## (0 1 0)-oriented Ti5Ge surface (Cmmm, #65), 6.4 Å film
OFR2 results
remark: doubtful: it includes the strain energy of another functional's geometry
surface energy: 2.13 J/m2

## (1 1 0)-oriented Y2Nb2C3 surface (C2/m, #12), 9.7 Å film
optB86b-vdW results
density of states within about 0.2 eV of the Fermi level: 0.530 states/eV per atom

## Ag7Al (P-1, #2), neutral nitrogen at an interstitial site (N_{i}), 24-atom cell, Ag-rich
LDA results
remark: doubtful: it includes the strain energy of another functional's geometry
formation energy: 1.13 eV

## Y4CBiSb (Cmcm, #63)
MACE-MPA-0 (machine-learned potential) results
formation energy: -0.77 eV/atom

## RbNbCl6 (R-3, #148)
PET-OMAD-S (machine-learned potential) results
remark: without LO-TO splitting
highest zone-center phonon frequency: 356 cm-1

## GdPd2Si2 (Fmmm)
PBEsol+DMFT results
largest lasting moment of a d shell in the paramagnet: 0.017 μB
largest instantaneous moment of a d shell: 0.754 μB
mass enhancement of the quasiparticles: 1.012

## (1 0 0)-oriented K2MgH3F surface (Immm, #71), 9.9 Å film
HISS results
electron affinity: 0.76 eV

## (0001)-oriented Fe3Ni surface (R-3m, #166), 6.5 Å film
r2SCAN results
net magnetic moment: 2.38 μB/atom

## CsH4AlO2F4 (C2/c, #15), neutral missing hydrogen atom (VH) (site 2 of 2), 24-atom cell, from the pure elements
PBEsol results
formation energy: 3.75 eV

## ZrNbW4 (F-43m), Hf substituting for Zr, 1 in 4
SCAN results
remark: doubtful: it includes the strain energy of another functional's geometry
substitution energy: -0.07 eV

## La2Rh3NiAs4 (P-4m2)
PET-OMat-S (machine-learned potential) results
elastic constant C44: 38.52 GPa
Poisson's ratio (Hill average): 0.388

## Cu3Ga3Se2Te4 (Cc), neutral Te-on-Se antisite (site 2 of 2), 24-atom cell
r²SCAN+rVV10 results
theoretical widest gap near the Fermi level: 0.646 eV
theoretical gap between filled and empty levels: 0.646 eV

## (0 0 1)-oriented Sr2Pt2Al3 surface (C2/m, #12), 19.4 Å film
MACE-MPA-0 (machine-learned potential) results
surface energy: 0.92 J/m2

## Ta7Si (I4/mmm, #139)
PBEsol results
density of states within about 0.4 eV of the Fermi level: 0.949 states/eV per atom

## CaY3Ag4 (P4/mmm)
r2SCAN results
density of states within about 0.4 eV of the Fermi level: 0.678 states/eV per atom

## SnSi3CGe3 (Pmm2)
PBEsol results
density of states within about 0.4 eV of the Fermi level: 0.199 states/eV per atom